Q: What does DFT (PBEsol) give for the band of the Si-H stretch of SiH bonded to three Si (2 modes per cell) at the reacting site after the step Cl* + H* → HCl(g) (at two bonded surface atoms (Si-Cl and Si-H)) on Si(110) surface with all other sites capped by H (1.3 nm² supercell) (remark: the product may have lower forms)?
A: The harmonic wavenumber (intensity-weighted mean) is 2081 cm-1.

Q: What does r2SCAN+rVV10 give for the band of the rock of CH3 bonded to C (mixed with the C-C stretch of CH3 bonded to C; the 3rd highest in wavenumber of 4 such; 2 modes per cell) at the reacting site after the step N-H* + Hf(NEtMe)4 → N-Hf(NEtMe)3* + HNEtMe on α-cristobalite SiO2(101) with a surface NH2 density of 4.9 nm⁻² (1.6 nm² supercell) (remark: such values missed their lab check in r2SCAN+rVV10; one of several forms of this termination; the product may have lower forms)?
A: The harmonic wavenumber (intensity-weighted mean) is 883 cm-1 and the harmonic wavenumber with D in place of H is 732 cm-1.